Calculated properties

With PBE0-D3(BJ)/SMD//B3LYP-D4 with no outer waters, we obtain for the aqueous conversion of [Ru(C4H3O6)(H2O)3] (octahedral, doublet, ligand bound by 1 alcohol O and 2 carboxyl O, protonated at alcohol O) to [Ru(C4H4O6)(OH)(H2O)3] (octahedral, doublet, ligand bound by 1 alcohol O and 1 carboxyl O, protonated at alcohol O and carboxyl O) (balanced by liquid water; ligand, in any protonation state: L-tartrate) (remark: not checked against measurements) a standard ΔG at 25 °C of 26.1 kJ/mol.
Calculations on the aqueous conversion of [NbO(C6H4O2)(OH)2(H2O)]⁻ (distorted octahedral, singlet, ligand bound by 2 phenolic O) to [NbO(C6H4O2)(OH)2]⁻ (square pyramidal, singlet, ligand bound by 2 phenolic O) (balanced by liquid water; ligand, in any protonation state: catecholate) with r2SCAN-D4/SMD//B3LYP-D4 with no outer waters (remark: not checked against measurements) yield a standard ΔG at 25 °C of 2.2 kJ/mol.
With r2SCAN-D4/SMD//B3LYP-D4 with no outer waters, we obtain for the aqueous conversion of [Hg(C6H5N3)(OH)(H2O)2]⁺ (distorted seesaw, singlet, ligand bound by 1 ring N, protonated at ring N) to [Hg(C6H5N3)(OH)(H2O)]⁺ (T-shaped, singlet, ligand bound by 1 ring N, protonated at ring N) (balanced by liquid water; ligand, in any protonation state: benzotriazole) (remark: not checked against measurements) a standard ΔG at 25 °C of -2.6 kJ/mol.
With r2SCAN-D4/SMD//B3LYP-D4 with no outer waters, we obtain for the aqueous conversion of [ScCl(H2O)7]²⁺ (square antiprismatic, singlet) to [ScCl(H2O)6]²⁺ (pentagonal bipyramidal, singlet) (balanced with H2O(l)) (remark: not checked against measurements) a standard ΔG at 25 °C of -7.5 kJ/mol.
With LC-ωPBE-D3(BJ)/SMD//B3LYP-D4 with no outer waters, we obtain for the aqueous conversion of [Fe(C2H4O7P2)(H2O)4]²⁻ (octahedral, quintet, ligand bound by 2 phosphoryl O, protonated at alcohol O) to [Fe(C2H5O7P2)(OH)(H2O)2]²⁻ (trigonal bipyramidal, quintet, ligand bound by 2 phosphoryl O, protonated at alcohol O and phosphoryl O) (balanced by liquid water; ligand, in any protonation state: 1-hydroxyethane-1,1-diphosphonate) (remark: not checked against measurements) a standard ΔG at 25 °C of 2.1 kJ/mol.
With LC-ωPBE-D3(BJ)/SMD//B3LYP-D4 with no outer waters, we obtain for the aqueous conversion of [Fe(C6H4O2)(OH)(H2O)3] (distorted octahedral, sextet, ligand bound by 2 phenolic O) to [Fe(C6H4O2)(OH)(H2O)2] (trigonal bipyramidal, sextet, ligand bound by 2 phenolic O) (balanced by liquid water; ligand, in any protonation state: catecholate) (remark: not checked against measurements) a standard ΔG at 25 °C of -6.1 kJ/mol.
With ωB97M-V/SMD//B3LYP-D4 with 12 explicit outer waters and a learned potential's vibrations, we obtain for the aqueous conversion of [In(C2H3N)(H2O)5]³⁺ (octahedral, singlet, ligand bound by 1 N) to [In(C2H3N)(H2O)6]³⁺ (capped trigonal prismatic, singlet, ligand bound by 1 N) (balanced by liquid water; ligand, in any protonation state: acetonitrile) (remark: not checked against measurements; unsure by about 10 kJ/mol) a standard ΔG at 25 °C of 3.0 kJ/mol.
With ωB97M-V/SMD//B3LYP-D4 with no outer waters, we obtain for the aqueous process yielding the trigonal-bipyramidal anion [GeCl4(OH)]⁻ from the octahedral anion [GeCl4(OH)(H2O)]⁻ (singlet reactant and product) (balanced with H2O(l)) (remark: not checked against measurements) a standard ΔG at 25 °C of -21.9 kJ/mol.
With LC-ωPBE-D3(BJ)/SMD//B3LYP-D4 with no outer waters, we obtain for the aqueous conversion of [Ga(C4H5NO4)(H2O)3]⁺ (octahedral, singlet, ligand bound by 1 amine N and 2 carboxyl O) to [Ga(C4H6NO4)(OH)(H2O)3]⁺ (octahedral, singlet, ligand bound by 1 amine N and 1 carboxyl O, protonated at carboxyl O) (balanced by liquid water; ligand, in any protonation state: iminodiacetate) (remark: not checked against measurements) a standard ΔG at 25 °C of 45.9 kJ/mol.
With PBE0-D3(BJ)/SMD//B3LYP-D4 with no outer waters, we obtain for the aqueous conversion of [Zn(CH2N5)(H2O)5]⁺ (octahedral, singlet, ligand bound by 1 ring N) to [Zn(CH2N5)(H2O)4]⁺ (trigonal bipyramidal, singlet, ligand bound by 1 ring N) (balanced by liquid water; ligand, in any protonation state: 5-aminotetrazolate) (remark: not checked against measurements) a standard ΔG at 25 °C of 3.2 kJ/mol.
Calculations on the aqueous conversion of [Ru(C3H6NO2)(H2O)4]²⁺ (octahedral, doublet, ligand bound by 1 amine N and 1 carboxyl O) to [Ru(C3H7NO2)(OH)(H2O)4]²⁺ (octahedral, doublet, ligand bound by 1 carboxyl O, protonated at amine N) (balanced by liquid water; ligand, in any protonation state: L-alaninate) with PBE0-D3(BJ)/SMD//B3LYP-D4 with no outer waters (remark: not checked against measurements) yield a standard ΔG at 25 °C of 25.2 kJ/mol.
With r2SCAN-D4/SMD//B3LYP-D4 with no outer waters, we obtain for the aqueous conversion of [HfF(OH)4(H2O)]⁻ (octahedral, singlet) to [HfF(OH)4]⁻ (trigonal bipyramidal, singlet) (balanced by liquid water) (remark: not checked against measurements) a standard ΔG at 25 °C of 8.6 kJ/mol.